DFT results

monoclinic GaInLi₂Se₂Te₂ (space group C2) / PBEsol / theoretical lowest direct bandgap: 1.665 eV
orthorhombic Pb₃SeTe₂ (space group Immm), under biaxial strain of +1% in the (001) plane / LDA / theoretical lowest direct bandgap: 0.460 eV
tetragonal InB₄P₄Sb (space group I4̄) / DD-r2SCANH / theoretical lowest direct bandgap: 2.157 eV
tetragonal Ba₄Ge₃O₁₀ (space group I4/mmm), under uniaxial strain of +1.5% in the [110] direction, other dimensions fixed / LC-ωPBE / theoretical lowest direct bandgap: 7.500 eV / E(ε) − E(0): 2.824 meV/atom / σ (uniaxial, tension positive): 4.590 GPa
Ag5ScF8 (space group C2/m) / M06-SX / theoretical lowest direct bandgap: 2.945 eV
MgSc2SnO6 (space group R3) / MGGAC / theoretical lowest direct bandgap: 4.965 eV
stannite-type ZnCu₂GeS₄, under biaxial strain of -1% in the (001) plane / LDA / theoretical lowest direct bandgap: 0.454 eV; vs experiment: unstrained ZnCu2GeS4 (stannite, I-42m): band gap 2.25 eV (300 K, direct)
hexagonal MgCN₂ (space group P6₃/mmc) / HSE06 / theoretical lowest direct bandgap: 5.365 eV